First-principles data

We ran r2SCAN+rVV10 on TiAl2AuS5 (Pmmm) and found that its total magnetic moment per atom is 0.00 μB per atom.
When Mo2La5O12 (C2) is calculated with r2SCAN+U, the total magnetic moment per atom is 0.00 μB per atom.
When Sc2SnSe5 (P-1) is calculated with r2SCAN+rVV10, the total magnetic moment per atom is 0.00 μB per atom.
We ran DFT-r2SCAN on MoCu5O4 (P4/mmm) and found that its total magnetic moment per atom is 0.00 μB per atom.
When CoNiO3 (R3c) is calculated with r2SCAN+U+rVV10, the total magnetic moment per atom is 0.20 μB per atom.
We ran DFT-r2SCAN on MoSr2BaSe6 (P2) and found that its total magnetic moment per atom is 0.00 μB per atom.
When YFeGeH (P4/nmm) is calculated with DFT-r2SCAN, the total magnetic moment per atom is 0.00 μB per atom.
When Mn4O8H3 (P1) is calculated with r2SCAN+U, the total magnetic moment per atom is 0.00 μB per atom.
We ran r2SCAN+U on Ni2Ba3O5 (C2) and found that its total magnetic moment per atom is 0.00 μB per atom.
When Gd2KCl4 (C2/m) is calculated with DFT-r2SCAN, the total magnetic moment per atom is 0.00 μB per atom.
When Th3SeS2 (I4/mmm) is calculated with DFT-r2SCAN, the total magnetic moment per atom is 0.00 μB per atom.
When Ag2CuP (Cmmm) is calculated with r2SCAN+rVV10, the total magnetic moment per atom is 0.00 μB per atom.